r2SCAN+U predicts that infinite-layer NdNiO2 has a D_calc of 7.70 g cm⁻³, a signed distance to the hull of all other phases (positive above) of 257 meV per atom and a Fermi-level density of states of 0.13 per eV per atom.
r2SCAN+U gives Ga2 Li1 O6 Sb1 (space group P1) an average volume per atom of 11.0 A^3/atom.
r2SCAN predicts that KRhSn3 (space group Pm-3m) has an average volume per atom of 28.3 A^3/atom.
r2SCAN gives SrMn4Bi5 (space group P63/mmc) (remark: the magnetic order is undecided) a net spin moment of 1.53 μ_B/atom.